Formula; Symmetry; System; Theory; Remark; Result
VCrFe2 (110); F-43m; 8.0 Å thick; AM05; doubtful; "density of electronic states g(E) within roughly 0.2 eV on either side of the Fermi level 1.089 states/eV per atom; spin polarization near E_F 7.37 %; maximum spin magnetic moment on a single atom 2.029 μ_B"
CrWCN; P3m1; -; MACE-MPA-0 (machine-learned potential); -; enthalpy of formation -0.14 eV atom⁻¹
Ta2W2Ru; I4/mmm; neutral Ru-on-Ta antisite, 25-atom cell; MS2; -; density of electronic states g(E) within roughly 0.4 eV on either side of the Fermi level 0.645 states/eV per atom
HfAuAg (110); P4/mmm; 9.9 Å thick; HSE06; doubtful: it includes the strain energy of another functional's geometry; surface energy σ 1.25 J/m²
Ca2RhZn3; P63/mmc; (10-10) surface, 13.8 Å film; r2SCAN; -; surface energy σ 0.79 J/m²
Cs2TiF6 (cesium hexafluorotitanate); Fm-3m; (110) facet, 9.5 Å thick; r²SCAN+D3(BJ)-ATM+SOC; -; surface energy σ 0.21 J/m²
zinc-blende BePo; F-43m; -; PBEsol; -; electron effective mass 0.34 m₀
MgLa2IrRh2Ga4; I212121; -; r2SCAN; -; mean separation ⟨d⟩ between rhodium and its 5 closest neighbors 2.619 angstrom